DFT results

compound	space group	theory	result
ScHOSe	#11	DFT-r2SCAN	ρ 4.078 g cm⁻³; avg. NN distance r_NN 1.697 Å; lattice parameter along the a axis 5.442 Å; b-axis lattice constant 3.753 Å; unit-cell edge length c 6.141 Å; cell angle beta (conventional cell) 113.8 deg
Ti3Se2	#139	r²SCAN+rVV10	ρ 5.388 g cm⁻³; avg. NN distance r_NN 2.597 Å; lattice parameter along the a axis 3.358 Å; unit-cell edge length c 16.48 Å; Ti-site bond distance averaged over the first neighbor shell 2.769 Å
CdIn2SiAsP3	#8	DFT-HSE06	ρ 4.638 g cm⁻³; avg. NN distance r_NN 2.384 Å; lattice parameter along the a axis 8.286 Å; b-axis lattice constant 8.267 Å; unit-cell edge length c 6.962 Å; cell angle beta (conventional cell) 126.1 deg
silver arsenide	#221	DFT-HSE06	ρ 5.319 g cm⁻³; avg. NN distance r_NN 2.496 Å; lattice parameter along the a axis 4.992 Å; average of the 2 shortest interatomic distances from the Ag site 2.496 Å
Au2SiBi2	#11	DFT-PBEsol	ρ 11.55 g cm⁻³; avg. NN distance r_NN 2.599 Å; lattice parameter along the a axis 5.753 Å; b-axis lattice constant 3.885 Å; unit-cell edge length c 10.84 Å; cell angle beta (conventional cell) 94.67 deg
Cu2CdSnS2Se2	C2	DFT-r2SCAN	ρ 5.281 g cm⁻³; avg. NN distance r_NN 2.381 Å; lattice parameter along the a axis 12.51 Å; b-axis lattice constant 5.706 Å; unit-cell edge length c 5.722 Å; cell angle beta (conventional cell) 116.7 deg
Lu2ScInO	#123	DFT-r2SCAN	ρ 9.143 g cm⁻³; avg. NN distance r_NN 2.459 Å; lattice parameter along the a axis 4.633 Å; unit-cell edge length c 4.449 Å; average of the 2 shortest interatomic distances from the Lu site 2.316 Å
BiSb3Te6	#6	r²SCAN+D3(BJ)	ρ 6.669 g cm⁻³; avg. NN distance r_NN 3.013 Å; lattice parameter along the a axis 7.470 Å; b-axis lattice constant 4.305 Å; unit-cell edge length c 10.67 Å; cell angle beta (conventional cell) 103.5 deg
Sr3Zn2P4	#12	DFT-r2SCAN	ρ 4.170 g cm⁻³; avg. NN distance r_NN 2.629 Å; lattice parameter along the a axis 15.79 Å; b-axis lattice constant 4.197 Å; unit-cell edge length c 6.751 Å; cell angle beta (conventional cell) 112.9 deg
ordered Cd0.8Hg0.2S0.6Se0.4	#44	DFT-r2SCAN	ρ 5.594 g cm⁻³; avg. NN distance r_NN 2.568 Å; lattice parameter along the a axis 4.239 Å; b-axis lattice constant 21.19 Å; unit-cell edge length c 5.978 Å; average of the 4 shortest interatomic distances from the Hg site 2.579 Å
FrRb2Ag3P2	#166	DFT-HSE06	ρ 5.290 g cm⁻³; avg. NN distance r_NN 2.901 Å; lattice parameter along the a axis 6.292 Å; unit-cell edge length c 21.41 Å; average of the 3 shortest interatomic distances from the P site 2.455 Å
Cr2Fe	#63	DFT-PBEsol	ρ 8.066 g cm⁻³; avg. NN distance r_NN 2.355 Å; lattice parameter along the a axis 2.829 Å; b-axis lattice constant 11.67 Å; unit-cell edge length c 3.986 Å; Cr-site bond distance averaged over the first neighbor shell 2.566 Å